Computed values

BaSrRuNbO6 (space group F-43m), 1 + 1 superlattice by SCAN → calculated bandgap energy 0.00 eV
LaAg$_2$AlIn (space group I4mm, no. 107), 1 + 1 superlattice by HSE06 → calculated bandgap energy 0.00 eV
RbEuO$_2$ (space group R$\bar{3}$m, no. 166) by PBEsol → calculated bandgap energy 0.00 eV
Mg2Pt2AlGa (space group P-3m1), 2 + 2 superlattice by WC+SOC → calculated bandgap energy 0.00 eV
CdHgC$_2$N$_4$ (space group P$\bar{3}$m1, no. 164), 3 + 3 superlattice by DD-PBE0+SOC → calculated bandgap energy 2.43 eV
HfZrNi2Au2Si4 (space group P-4m2), 1 + 1 superlattice by r2SCAN → calculated bandgap energy 0.00 eV
chalcopyrite copper indium diselenide by r2SCAN0 → calculated bandgap energy 1.57 eV; vs experimental value: band gap = 1.06 eV
YScTa$_2$Ir$_4$Sb$_4$ (space group Pm, no. 6), 1 + 1 superlattice by r2SCAN → calculated bandgap energy 0.94 eV
Nb$_2$Mo$_2$C$_3$ (space group R3m, no. 160), 4 + 4 superlattice by HSE06 → calculated bandgap energy 0.00 eV
BeCd$_2$SSe$_2$ (space group Imm2, no. 44) by mBJ → calculated bandgap energy 2.25 eV
L12 TaRh$_3$ by HISS → calculated bandgap energy 0.00 eV
ScNi (space group Pm-3m) by PBEsol → calculated bandgap energy 0.00 eV
ordered Nb$_3$Te$_{0.5}$S$_{0.5}$ (space group P$\bar{3}$, no. 147), 3 + 3 superlattice by r2SCAN → calculated bandgap energy 0.00 eV
Zr$_3$Cd (space group Pm$\bar{3}$n, no. 223) by HSE06 → calculated bandgap energy 0.00 eV
LaCd3 (space group Fm-3m) by HISS → calculated bandgap energy 0.00 eV
VMoSe$_2$Te$_2$ (space group P3m1, no. 156) by MVS → calculated bandgap energy 0.00 eV
In2SeS (space group P4/mmm), 3 + 3 superlattice by HSE12s → calculated bandgap energy 0.00 eV
Ca2SiGeO6 (space group R-3m), 2 + 2 superlattice by SCAN → calculated bandgap energy 2.66 eV
Ba$_2$Cu$_2$BiAs (space group P$\bar{3}$m1, no. 164), 2 + 2 superlattice by PBEsol → calculated bandgap energy 0.00 eV
Pb2Bi2S5, sheet, two layers, parallel, S over a deeper S by LDA → calculated bandgap energy 0.73 eV
indium vanadate-V by WC → calculated bandgap energy 1.69 eV
Ga2Se2S (space group I41md) by HSE06 → calculated bandgap energy 2.82 eV
Pt$_2$Mg$_3$Ag$_3$ (space group R$\bar{3}$m, no. 166), 1 + 1 superlattice by HSE06 → calculated bandgap energy 0.00 eV
ZrSeHI, freestanding sheet, two layers, parallel, Se over H by rev-vdW-DF2 → calculated bandgap energy 0.29 eV